First-principles data

formula & space group & case & method & remark & result \\
\hline
In₄IrCoSr₂ & Amm2 & - & GGA-PBEsol & - & E_f -0.29 eV/atom \\
Ge₃S₅Se & Cm & +1% biaxial strain in the (001) plane & HSE & - & calculated direct band gap 1.011 eV \\
Sn₂W₂Te₅Se₃ & Pm & - & rVV10 & - & average distance from the Sn site to its 6 nearest neighbors 3.002 Å \\
PbGe5Si2 & P3m1 & - & r²SCAN & without LO-TO splitting & highest optical phonon frequency at Γ 462 cm-1 \\
MgP₃ & R3̄m & - & optB88-vdW & - & density of states N(E) averaged over approximately E_F ± 0.2 eV 0.314 states/eV per atom \\
WVSi₂C₄ & P3m1 & on the lattice of HfWSi2C4 & GGA-PBEsol & without LO-TO splitting & highest optical phonon frequency at Γ 697 cm-1 \\
TiMo3 & Immm & - & HSE03 & - & calculated electronic band gap 0.00 eV \\
NbW₂ & Cmcm & - & LAK & - & density of states N(E) averaged over approximately E_F ± 0.2 eV 0.410 states/eV per atom \\
VSi2 & Fddd & - & HISS & - & density of states N(E) averaged over approximately E_F ± 0.2 eV 0.208 states/eV per atom \\
ZnMg₃O₄ & P4/nmm & -0.75% biaxial strain in the (001) plane & vdW-DF-cx & - & energy relative to the unstrained structure 1.000 meV/atom; ⟨σ_∥⟩ (tension positive) -2.219 GPa \\
CuCs₂Fr₂Br₃ & Cmmm & - & r2SCAN+D3(BJ) & doubtful & hole effective mass (harmonic mean over directions) 1.886 mₑ \\
Co₂NiGeSi₂ & P4mm & on the lattice of RuCo2GeSi2 & DFT-LDA & - & density of states N(E) averaged over approximately E_F ± 0.2 eV 0.680 states/eV per atom; maximum local spin moment 0.000 Bohr magnetons; spin polarization near the Fermi level -12.22 % \\
Th2SiGeSe2 & Immm & - & MACE-MPA-0 (machine-learned potential) & - & mean atomic volume 23.8 Å^3/atom \\
HfMgGeO₅ & Cmc2₁ & - & r²SCAN & - & E_f -2.77 eV/atom \\
Sc₂GeS & R3̄m & - & PET-OMat-S (machine-learned potential) & - & mean atomic volume 19.5 Å^3/atom \\
CdZnZrSc & I4/mmm & - & PET-MAD-S 1.6 (machine-learned potential) & without LO-TO splitting & highest optical phonon frequency at Γ 237 cm-1 \\